Simulation summary

crystal & system & functional & remark & result \\
\hline
the reaction Co(CO)4* → Co(CO)3* + CO* on Co(0001) & - & harmonic transition-state theory on rev-vdW-DF2 & this method missed its lab check on barriers; a ligand is bound by another atom than usual; it probably has a faster way to split; further bonds break past the saddle & log10(k$_{1}$/s⁻¹), forward step, T = 200 °C 10.7; log10(k$_{1}$/s⁻¹), forward step, T = 300 °C 11.2; log10(k$_{1}$/s⁻¹), forward step, T = 400 °C 11.5; log10 of the reverse rate constant in s⁻¹ at 300 °C, per site at unit coverages 9.1 \\
aqueous cleavage of the Si-O bond of Si(OSiH3)2(CH3)-OSiH3 (a cluster model of a low-k organosilicate) by water (helped by NH4⁺) & 3 additional explicit H₂O, etchant at 1 mol L⁻¹, associative reaction path & PBE0-D3(BJ)/SMD//B3LYP-D4 & this method missed its lab check & Gibbs free energy barrier at 25 °C (largest rise from the reactants or any preceding minimum) 113.3 kJ/mol; decadic logarithm of the Eyring–Polanyi rate per bond in s⁻¹ at 25 °C with etchant at 1 mol dm⁻³ -7.1 \\
the gas-phase reaction Sn(dmap)2 + H2O → Sn(OH)(dmap) + Hdmap & dmap: 1-dimethylamino-2-propoxo & transition-state theory on ωB97M-V//PBE0-D3(BJ) & not checked against measurements; the saddle lies below the separated products; the barrier from the reactants' complex may be much higher & common logarithm of the pseudo-unimolecular rate constant in s⁻¹ at 200 °C with the co-reactant at 100 Pa -1.9; common logarithm of the pseudo-unimolecular rate constant in s⁻¹ at 300 °C with the co-reactant at 100 Pa -1.2; common logarithm of the pseudo-unimolecular rate constant in s⁻¹ at 400 °C with the co-reactant at 100 Pa -0.7 \\
hydroxylated bixbyite In$_{2}$O$_{3}$(111) slab with 3.4 OH_br per nm² plus 0.6 adsorbed HCl per nm² & 1.78 nm^2 surface supercell & r²SCAN+rVV10 & a rebuilt layer, which a real surface needn't reach & number of broken back bonds per cell 2 \\